Simulation summary

dissociative electron attachment to gas-phase SnF(NH2) producing SnF⁻ and NH2 was studied in B2GP-PLYP-D3(BJ)//ωB97X-D3(BJ) (remark: not checked against measurements), where its minimum energy thermochemically required for the reaction at 0 K equals 2.29 eV.
A surface Si atom (bonded to 3 Co and Si, and to O of the adsorbate; 1.3 Å below the adsorbate-free surface's top heavy atom) beside adsorbed atomic O on (111)-oriented CoSi2 with a bare surface ending in the atomic planes Si, Co, Si (coverage 0.91 × 10¹⁴ cm⁻²) was studied in r2SCAN on r2SCAN+rVV10 geometries (remark: a bond of the surface opens), where its Q_Bader of Si (ground state) equals 1.16 e and its final-state partial charge on Si from Bader analysis, including the charge of the core hole equals 0.31 e.
the gas-phase dissociation SiMeBr⁺ → SiMe⁺ + Br was studied in ωB97M-V//ωB97X-D3(BJ) (remark: not checked against measurements), where its dissociation energy at 0 K equals 2.17 eV.
Within DD-PBE0 + transition-state theory with r2SCAN prefactors, V_O in a-Ga-Zn-O (Ga:Zn = 2:1) (168-atom model no. 4) (remark: a learned potential made the glass; not checked against measurements) is found to have a lg(D / cm² s⁻¹) at 100 °C for q = +2 of -20.6, a lg(D / cm² s⁻¹) at 200 °C for q = +2 of -16.6, a lg(D / cm² s⁻¹) at 300 °C for q = +2 of -14.1 and a lg(D / cm² s⁻¹) at 400 °C for q = +2 of -12.3.
a parallel bilayer of MoSi2N4 midway between AbBcBbA BcCaCcB and AbBcBbA CaAbAaC stacking (notation starts at the bottom, capitals mark anions, subject to a perpendicular field D/ε0, positive when directed upward, structure kept fixed) was studied in rev-vdW-DF2 (remark: not checked against measurements), where its energy relative to AbBcBbA BcCaCcB stacking at -2 V/nm equals 10.27 meV per unit cell, its energy relative to AbBcBbA BcCaCcB stacking at -1 V/nm equals 10.82 meV per unit cell, its energy relative to AbBcBbA BcCaCcB stacking at -0.4 V/nm equals 11.15 meV per unit cell, its energy relative to AbBcBbA BcCaCcB stacking at 0 V/nm equals 11.37 meV per unit cell, its energy relative to AbBcBbA BcCaCcB stacking at 0.4 V/nm equals 11.59 meV per unit cell and its energy relative to AbBcBbA BcCaCcB stacking at 1 V/nm equals 11.92 meV per unit cell.
The reaction Mo(NtBu)2(NMe2)2 → Mo(NtBu)2(NMe2)* + NMe2* (Mo(NtBu)2(NMe2)2 = bis(tert-butylimido)bis(dimethylamido)molybdenum) on clean ruthenium (0001) surface (1.57 nm² periodic slab model) was studied in r2SCAN+rVV10 (remark: the saddle covers only part of the step; the saddle may be that of another motion), where its q_Bader of the reacting Mo atom at the transition state equals 1.71 e and its q_Bader of the reacting N atom at the transition state equals -1.06 e.
Within ωB97M-V//PBE0-D3(BJ) in PySCF, the gas-phase reaction Si(SiH3)Cl3 → SiCl3 + SiH3 is found to have an enthalpy of bond dissociation at 298 K of 327.9 kJ mol⁻¹.
a dangling bond on an N atom bonded to two Si, near the Si3N4–Si(001) interface (0.1 Å into the amorphous Si3N4 from interface 1, total charge +1, reaction: N-H → bare N + H in a nearby bond) was studied in HISS + transition-state theory with a kT/h prefactor (remark: one path at one site in one model; a carrier stays in the bands, so the reacting atoms have another charge; not checked against measurements), where its log10(k_forward [s⁻¹]), ZPE included, at 125 °C equals -19.9, its log10(k_forward [s⁻¹]), ZPE included, at 400 °C equals -6.3, its common logarithm of the zero-point-corrected back-reaction rate in s⁻¹ at 125 °C equals 1.7 and its common logarithm of the zero-point-corrected back-reaction rate in s⁻¹ at 400 °C equals 6.5.